Computed values

[LAK on r2SCAN geometries] Ga-Zn-O in the amorphous phase (Ga:Zn at. ratio 5:1), Ga atom (bonded to 4 O; 3.44 Å from the defect) at interstitial H (charge -1; as a hydroxyl; nearest metals Zn at 2.2 Å, Ga at 2.6 Å, Ga at 2.7 Å, Ga at 2.8 Å and Ga at 2.9 Å) (remark: such values missed their lab check; a learned potential made the glass; metals trap two of the electrons; includes a lasting rearrangement of the glass): nuclear quadrupole coupling constant C_Q of ⁷¹Ga = 19.8 MHz
[HSE06 on r2SCAN geometries] amorphous In-Ga-Zn oxide (In:Ga:Zn = 2:3:1), Ga atom (bonded to 5 O at 1.89 to 2.01 Å), defect-free, quenched sample 6 (remark: such values missed their lab check; a learned potential made the glass): nuclear quadrupole coupling constant C_Q of ⁷¹Ga = -6.2 MHz
[LAK on r2SCAN geometries] Ga2O3 with an amorphous structure, Ga atom (bonded to 5 O; 3.88 Å from the defect) at an O vacancy (charge +2; the missing O was bonded to 3 Ga; nearest metals Ga at 1.8 Å, Ga at 2.1 Å, Ga at 2.4 Å, Ga at 2.8 Å and Ga at 3.3 Å) (remark: such values missed their lab check; a learned potential made the glass; the structure isn't a minimum in HSE06; includes a lasting rearrangement of the glass): nuclear quadrupole coupling constant C_Q of ⁷¹Ga = 13.9 MHz
[r2SCAN] In-Ga-O in the amorphous phase (In:Ga at. ratio 1:5), Ga atom (bonded to 4 O; 3.41 Å from the defect) (the higher in coupling of 2 such) at an O vacancy with two H 4.0 and 5.8 Å away (charge +2; as one H on metal and a hydroxyl; the missing O was bonded to 3 Ga; the metals nearest to the vacant site are Ga at 2.1 Å, Ga at 2.2 Å, Ga at 2.6 Å, Ga at 2.8 Å and Ga at 3.0 Å) (remark: such values missed their lab check; a learned potential made the glass; includes a lasting rearrangement of the glass): nuclear quadrupole coupling constant C_Q of ⁷¹Ga = -14.7 MHz, quadrupole asymmetry parameter η = 0.12
[LAK on r2SCAN geometries] Ga-Zn-O in the amorphous phase (Ga:Zn at. ratio 1:1), Ga atom (bonded to 4 O; 3.84 Å from the defect) at an O vacancy holding one H (charge +1; as H on metal; the missing O was bonded to 1 Ga and 3 Zn; nearest metals Zn at 2.0 Å, Zn at 2.0 Å, Ga at 2.1 Å, Zn at 2.1 Å and Ga at 3.2 Å) (remark: such values missed their lab check; a learned potential made the glass): nuclear quadrupole coupling constant C_Q of ⁷¹Ga = -13.6 MHz
[HSE06 on r2SCAN geometries] Ga-Zn-O in the amorphous phase (Ga:Zn at. ratio 2:1), Ga atom (bonded to 4 O; 2.53 Å from the defect) at an O vacancy holding two H (charge +2; as one H on metal and a hydroxyl; the missing O was bonded to 2 Ga and 2 Zn; nearest metals Ga at 1.9 Å, Zn at 1.9 Å, Ga at 2.4 Å, Zn at 2.5 Å and Zn at 3.3 Å) (remark: such values missed their lab check; a learned potential made the glass): nuclear quadrupole coupling constant C_Q of ⁷¹Ga = -13.1 MHz
[r2SCAN] amorphous In-Ga oxide (In:Ga = 1:2), Ga atom (bonded to 5 O; to 6 O without the defect; 3.88 Å from the defect) at an O vacancy (charge +2; the missing O was bonded to 2 In and 1 Ga; nearest metals In at 1.6 Å, Ga at 2.6 Å, In at 2.6 Å, Ga at 3.1 Å and Ga at 3.6 Å) (remark: such values missed their lab check; a learned potential made the glass; includes a lasting rearrangement of the glass): nuclear quadrupole coupling constant C_Q of ⁷¹Ga = 10.0 MHz, quadrupole asymmetry parameter η = 0.85
[r2SCAN] amorphous indium gallium zinc oxide with an atomic ratio of In:Ga:Zn = 1:3:6, Ga atom (bonded to 4 O; 3.45 Å from the defect) at an O vacancy holding one H (charge -1; as H on metal; the missing O was bonded to 2 Ga and 2 Zn; nearest metals Zn at 1.8 Å, Zn at 2.2 Å, Ga at 2.7 Å, Ga at 3.1 Å and Ga at 3.4 Å) (remark: such values missed their lab check; a learned potential made the glass; it may ionize in a larger cell; metals trap two of the electrons, and in HSE06 such forms are almost never as stable as charge +1): nuclear quadrupole coupling constant C_Q of ⁷¹Ga = 18.6 MHz, quadrupole asymmetry parameter η = 0.49
[r2SCAN] amorphous indium gallium zinc oxide with an atomic ratio of In:Ga:Zn = 1:3:2, Ga atom (bonded to 4 O at 1.81 to 1.90 Å), defect-free quenched configuration #6 (remark: such values missed their lab check; a learned potential made the glass): nuclear quadrupole coupling constant C_Q of ⁷¹Ga = 22.7 MHz, quadrupole asymmetry parameter η = 0.43
[HSE06 on r2SCAN geometries] amorphous indium gallium zinc oxide with an atomic ratio of In:Ga:Zn = 1:4:1, Ga atom (bonded to 4 O at 1.86 to 1.90 Å), defect-free quenched configuration #5 (remark: such values missed their lab check; a learned potential made the glass; the sign means little, as η is near 1): nuclear quadrupole coupling constant C_Q of ⁷¹Ga = 18.0 MHz
[HSE06 on r2SCAN geometries] In-Ga-O in the amorphous phase (In:Ga at. ratio 1:1), Ga atom (bonded to 4 O at 1.82 to 1.95 Å), defect-free quenched configuration #8 (remark: such values missed their lab check; a learned potential made the glass): nuclear quadrupole coupling constant C_Q of ⁷¹Ga = 14.9 MHz
[HSE06 on r2SCAN geometries] amorphous indium gallium zinc oxide with an atomic ratio of In:Ga:Zn = 3:2:1, Ga atom (neighbours O at 1.84, 1.85 and 1.93 Å; H at 1.57 Å; nearest metal In at 2.98 Å; 1.57 Å from the defect) at an O vacancy holding one H (charge +1; as H on metal; the missing O was bonded to 1 In and 2 Ga; nearest metals Ga at 1.7 Å, Ga at 2.1 Å, In at 2.5 Å, Ga at 3.0 Å and Zn at 3.6 Å) (remark: such values missed their lab check; a learned potential made the glass): nuclear quadrupole coupling constant C_Q of ⁷¹Ga = 25.1 MHz, quadrupole asymmetry parameter η = 0.14
[HSE06 on r2SCAN geometries] Ga-Zn-O in the amorphous phase (Ga:Zn at. ratio 1:5), Ga atom (bonded to 4 O at 1.81 to 1.87 Å) (the highest in coupling of 3 such), defect-free quenched configuration #6 (remark: such values missed their lab check; a learned potential made the glass): nuclear quadrupole coupling constant C_Q of ⁷¹Ga = 17.9 MHz
[HSE06 on r2SCAN geometries] amorphous In-Ga-Zn oxide (In:Ga:Zn = 2:1:3), Ga atom (bonded to 4 O at 1.82 to 1.89 Å), defect-free, quenched sample 4 (remark: such values missed their lab check; a learned potential made the glass): nuclear quadrupole coupling constant C_Q of ⁷¹Ga = 18.9 MHz